Simulation summary

Q: What does DFT (PBEsol) give for Cd4SnSiO8 (space group F-43m)?
A: The shear modulus (Hill average) is 38.37 GPa, the Young's modulus (Hill average) is 106.0 GPa, the elastic constant C11 is 198.1 GPa, the elastic constant C12 is 124.5 GPa and the elastic constant C44 is 39.45 GPa.